compound & case & functional & remark & result \\
\hline
lattice diffusion of Re in Ir & - & GGA-PBEsol & the same calculation in r2SCAN missed its lab check; not relaxed in its magnetic state & Q$_d$, including any defect formation 5.46 eV \\
Nb diffusion in bulk hcp Ru & - & r²SCAN & this method missed its lab check & Q$_d$, including any defect formation 5.06 eV \\
Ti diffusion along the Σ13 (431)[-111] symmetric tilt grain boundary in bcc Mo & - & GGA-PBEsol & the same calculation in r2SCAN missed its lab check & Q ∥ [$\bar{1}$11] (incl. any defect formation) 3.04 eV; Q ∥ [2$\bar{5}$7] (incl. any defect formation) 3.11 eV; activation energy in the easiest direction minus the bulk value -1.34 eV; activation energy in the easiest direction minus the bulk value, plus the segregation energy -1.35 eV \\
zirconium diffusion along the Σ5 (310)[001] symmetric tilt grain boundary in fcc copper & - & RPBE & the same calculation in r2SCAN missed its lab check & Q ∥ [1$\bar{3}$0] (incl. any defect formation) 1.98 eV \\
Au boundary self-diffusion along the Σ5 (210)[001] symmetrical tilt GB in fcc Au & - & RPBE & the same calculation in r2SCAN missed its lab check & Q ∥ [001] (incl. any defect formation) 0.43 eV; Q ∥ [1$\bar{2}$0] (incl. any defect formation) 0.44 eV \\
intergranular chlorine diffusion along the Σ3(111)[1$\bar{1}$0] symmetrical tilt boundary in fcc rhodium & - & RPBE & the same calculation in r2SCAN missed its lab check & Q ∥ [1$\bar{1}$0] (incl. any defect formation) 2.11 eV; Q ∥ [11$\bar{2}$] (incl. any defect formation) 2.11 eV; activation energy in the easiest direction minus the bulk value -0.48 eV; activation energy in the easiest direction minus the bulk value, plus the segregation energy -0.57 eV \\
Sc diffusion along the Rh(111)/Ti-terminated TiN(111) coincidence interface & matched at 16:13 surface cells, rotated by 13.9°, TiN strained by -0.4% and -0.4% & RPBE & the same calculation in r2SCAN missed its lab check; an idealized interface; metastable, as the host can rebuild around the defect & Q ∥ [$\bar{1}$01] (incl. any defect formation) 2.92 eV; Q ∥ [1$\bar{2}$1] (incl. any defect formation) 2.92 eV; activation energy in the easiest direction minus the bulk value -0.33 eV; activation energy in the easiest direction minus the bulk value, plus the segregation energy -0.38 eV \\
Co diffusion along the coincidence interface of Cu(111) with Si-terminated 3C-SiC(111) & matched at 13:9 surface cells, rotated by 13.9°, SiC strained by -1.4% and -1.4% & RPBE & the same calculation in r2SCAN missed its lab check; an idealized interface & Q ∥ [$\bar{1}$01] (incl. any defect formation) 1.83 eV; Q ∥ [1$\bar{2}$1] (incl. any defect formation) 1.83 eV; activation energy in the easiest direction minus the bulk value -0.01 eV; activation energy in the easiest direction minus the bulk value, plus the segregation energy -0.41 eV \\
B diffusion along the coincidence interface of W(001) with TiN(001) & matched at 8:9 surface cells, rotated by 45°, TiN strained by -0.2% and -0.2% & GGA-PBEsol & the same calculation in r2SCAN missed its lab check; an idealized interface & Q ∥ [010] (incl. any defect formation) 3.25 eV; Q ∥ [$\bar{1}$00] (incl. any defect formation) 3.25 eV; activation energy in the easiest direction minus the bulk value 1.64 eV; activation energy in the easiest direction minus the bulk value, plus the segregation energy -2.54 eV \\
interfacial diffusion of Cr at the Cu(111)/β-Si$_3$N$_4$(0001) coincidence interface & matched at 9:1 surface cells, rotated by 0°, Si3N4 strained by -0.3% and -0.3% & r²SCAN & this method missed its lab check; an idealized interface & Q ∥ [$\bar{1}$01] (incl. any defect formation) 1.70 eV; Q ∥ [1$\bar{2}$1] (incl. any defect formation) 1.70 eV; activation energy in the easiest direction minus the bulk value -0.19 eV; activation energy in the easiest direction minus the bulk value, plus the segregation energy -0.79 eV \\
W diffusion along the coincidence interface of Rh(111) with Si-terminated 3C-SiC(111) & matched at 4:3 surface cells, rotated by 30°, SiC strained by 0.7% and 0.7% & GGA-PBEsol & the same calculation in r2SCAN missed its lab check; an idealized interface & Q ∥ [$\bar{1}$01] (incl. any defect formation) 4.01 eV; Q ∥ [1$\bar{2}$1] (incl. any defect formation) 4.01 eV; activation energy in the easiest direction minus the bulk value -0.43 eV; activation energy in the easiest direction minus the bulk value, plus the segregation energy -0.50 eV \\
S diffusion along the coincidence-site-lattice interface between Mo(110) and Ti-terminated TiN(111) & matched at 14:13 surface cells, rotated by 0.8°, TiN strained by 0.2% and -2.7% & RPBE & the same calculation in r2SCAN missed its lab check; an idealized interface & Q ∥ [$\bar{1}$11] (incl. any defect formation) 2.35 eV; Q ∥ [1$\bar{1}$2] (incl. any defect formation) 2.35 eV; activation energy in the easiest direction minus the bulk value -0.39 eV; activation energy in the easiest direction minus the bulk value, plus the segregation energy -1.68 eV \\
Pt diffusion along the coincidence interface of Cu(111) with N-terminated WC-type TaN(0001) & matched at 4:3 surface cells, rotated by 30°, TaN strained by -0.6% and -0.6% & GGA-PBEsol & the same calculation in r2SCAN missed its lab check; an idealized interface & Q ∥ [$\bar{1}$01] (incl. any defect formation) 2.10 eV; Q ∥ [1$\bar{2}$1] (incl. any defect formation) 2.10 eV; activation energy in the easiest direction minus the bulk value -0.32 eV; activation energy in the easiest direction minus the bulk value, plus the segregation energy -0.34 eV \\
C diffusion along the coincidence interface of Ru(0001) with Si-terminated 3C-SiC(111) & matched at 4:3 surface cells, rotated by 30°, SiC strained by 1.4% and 1.4% & r²SCAN & this method missed its lab check; an idealized interface & Q ∥ [2$\bar{1}$$\bar{1}$0] (incl. any defect formation) 1.28 eV; Q ∥ [01$\bar{1}$0] (incl. any defect formation) 1.28 eV; activation energy in the easiest direction minus the bulk value -0.18 eV; activation energy in the easiest direction minus the bulk value, plus the segregation energy -0.82 eV \\
N diffusion along the coincidence interface of Cu(111) with N-terminated wurtzite AlN(000-1) & matched at 13:9 surface cells, rotated by 13.9°, AlN strained by -2.2% and -2.2% & r²SCAN & this method missed its lab check; an idealized interface; the cell's two interfaces act on each other across the thin layer & Q ∥ [$\bar{1}$01] (incl. any defect formation) 0.54 eV; Q ∥ [1$\bar{2}$1] (incl. any defect formation) 0.54 eV; activation energy in the easiest direction minus the bulk value -0.54 eV; activation energy in the easiest direction minus the bulk value, plus the segregation energy -1.09 eV \\
Si diffusion along the Σ11 (332)[1-10] symmetric tilt grain boundary in bcc W & - & r²SCAN & this method missed its lab check & Q ∥ [1$\bar{1}$0] (incl. any defect formation) 3.85 eV; Q ∥ [11$\bar{3}$] (incl. any defect formation) 2.87 eV; activation energy in the easiest direction minus the bulk value -2.38 eV; activation energy in the easiest direction minus the bulk value, plus the segregation energy -3.73 eV \\